First-principles data

trigonal LiMnRuBr6 [P312] by r²SCAN+U+rVV10 => heat of formation -0.94 eV/atom